| crystal | space group | system | theory | remark | result |
|---|---|---|---|---|---|
| Ta3In | No. 123 | (110) slab, 4.8 Å thick film | BLYP | - | work function Φ 4.03 eV |
| ordered Hf2In0.5Ga0.5 | No. 124 | neutral vacancy on the hafnium sublattice (V_Hf), 24 atoms/cell | OFR2 | - | density of electronic states g(E) within roughly 0.4 eV on either side of the Fermi level 0.903 states/eV per atom |
| monoclinic Gd2O3 | C2/m | Ce substituting for Gd (site 2 of 3), 1 in 12 | r²SCAN | doubtful: it includes the strain energy of another functional's geometry | substitutional energy 0.28 eV |
| SrCdNi6O8 | No. 200 | - | r²SCAN | - | formation energy -1.28 eV per atom |
| Pt3Cu2Al10 | No. 12 | neutral aluminum-on-platinum antisite (Al_Pt) (site 1 of 2), 45 atoms/cell | r²SCAN+SOC | - | density of electronic states g(E) within roughly 0.4 eV on either side of the Fermi level 0.320 states/eV per atom |
| CsThS2F | P21/m | (010) surface, 10.4 Å film | HSEsol | - | valence band maximum below the vacuum level 4.97 eV |
| LaMoO4F | C2/m | P substituting for O (site 1 of 3), 1 in 16 | r²SCAN | - | net magnetic moment of the simulation cell (spin only) 1 Bohr magnetons; largest local magnetic moment (spin contribution) 0.363 Bohr magnetons |
| YGaN2 | No. 156 | (11-20) slab, 3.5 Å thick film | vdW-DF | doubtful: it includes the strain energy of another functional's geometry | specific surface energy 0.98 J/m² |
| orthorhombic KCNS | - | (010) slab, 13.1 Å thick film | GGA-PBEsol | - | electron affinity (EA) 1.92 eV |
| ScCu4Sn | F-43m | Zn substituting for Cu, 1 in 16 | LDA | - | density of electronic states g(E) within roughly 0.4 eV on either side of the Fermi level 0.619 states/eV per atom |
| CaZnAl | No. 12 | neutral zinc-on-aluminum antisite (Zn_Al), 36-atom supercell, elemental reference states | vdW-DF2 | doubtful: it includes the strain energy of another functional's geometry | formation enthalpy 0.07 eV |
| Ge3O4 | No. 55 | - | r²SCAN+rVV10 | - | formation energy -1.45 eV per atom |